CdZnO2 (R3m) | PET-OMAD-S (machine-learned potential) | relative energy vs. the Cm ordering with 61% heteroatomic pairs: 26.73 meV/atom
SnSiGe2 (No. 8), 44% unlike-species pairs, Cm ordering | GFN1-xTB (tight binding) | relative energy vs. the Cm ordering with 61% heteroatomic pairs: 22.71 meV/atom